formula, space group, case, method, ionization potential [eV]
12R-lead(II) iodide, R-3m, "two-dimensional (2D) nanosheet, 1 layer", PBE+D3(BJ), 6.31